First-principles data

| crystal | system | method | remark | result |
|---|---|---|---|---|
| Si(100)(2×1) with two H atoms per dimer (one on each Si) | etch step (*Si)2(*SiH)SiH + HCl(g) → (*Si)2SiHCl + *SiH2 (HCl breaking the Si-Si dimer bond; doped with As; As in place of a subsurface Si, two bonds from the site), 1.18 nm² cell | transition-state theory on r2SCAN+rVV10 | this method missed its lab check on barriers; a state is metallic, and so sensitive to the k-mesh; for very heavy doping, and the dopant's effect is uncertain by about 0.1 eV | decadic logarithm of the barrier-crossing frequency per vacant site in s⁻¹ from the gas at 1 Torr and 25 °C -12.4; decadic logarithm of the barrier-crossing frequency per vacant site in s⁻¹ from the gas at 1 Torr and 250 °C -5.4; decadic logarithm of the barrier-crossing frequency per vacant site in s⁻¹ from the gas at 1 Torr and 600 °C -1.4; base-10 logarithm of the first-order rate constant in s⁻¹ for reaction of the adsorbed reactant at 25 °C -5.6 |
| (101)-oriented α-cristobalite SiO2 with 4.9 single surface silanol groups per square nanometer | etch step (*O)SiF3 + NH3(g) → *OH + SiF3(NH2)(g) (NH3 breaking the last Si-O back bond; once the site has reacted with 2 HF), 1.63 nm² cell | transition-state theory on rev-vdW-DF2//r2SCAN+rVV10 | r2SCAN+rVV10 missed its lab check on barriers; a higher saddle may lie on the way; a lower path may exist | decadic logarithm of the barrier-crossing frequency per vacant site in s⁻¹ from the gas at 1 Torr and 250 °C -4.1; decadic logarithm of the barrier-crossing frequency per vacant site in s⁻¹ from the gas at 1 Torr and 600 °C -1.8; base-10 logarithm of the first-order rate constant in s⁻¹ for reaction of the adsorbed reactant at 25 °C -10.0; base-10 logarithm of the first-order rate constant in s⁻¹ for reaction of the adsorbed reactant at 250 °C 0.0; base-10 logarithm of the first-order rate constant in s⁻¹ for reaction of the adsorbed reactant at 600 °C 5.3 |